Computed values

* amorphous InGaZnO4 cooled from the melt at 3 K/ps, Ga atom (bonded to 4 O; 3.68 Å from the defect) at an O vacancy holding two H (charge 0; as two H on metals; the missing O was bonded to 2 In, 1 Ga and 1 Zn; nearest metals Ga at 1.7 Å, Zn at 2.0 Å, In at 2.2 Å, In at 2.6 Å and Zn at 3.3 Å): r2SCAN (remark: not checked against measurements; a learned potential made the glass; with the core hole its sign may differ) initial-state Ga 1s binding-energy shift (relative to its element's mean in the defect-free film) 0.10 eV, initial-state Ga 1s binding-energy shift (relative to the same atom without the defect) 0.11 eV